First-principles data

r2SCAN gives Co4FePt4 (C2/m) a formation enthalpy of -0.1 eV per atom.
r2SCAN gives Al3Ni4Y2 (Cmce) a formation enthalpy of -0.6 eV per atom.
r2SCAN predicts that In3Pd (I-4) has a formation enthalpy of -0.3 eV per atom.
PBEsol predicts that MnP-type nickel monosilicide has a formation enthalpy of -0.6 eV per atom. Experiment gives it a formation enthalpy of -89.6 kJ/mol (298 K).